At the PBE level, rhombohedral ordered InGa0.5Al0.5Se3 (R3) (+3% strain along [0001], no Poisson relaxation) shows a calculated energy band gap of 0.00 eV.